Br<sub>2</sub>F<sub>4</sub>Rb<sub>2</sub>Te in I4/mmm was studied in SevenNet-l3i5 (machine-learned potential), where its lowest optical phonon at the zone centre (negative if imaginary) equals 28.24 cm⁻¹.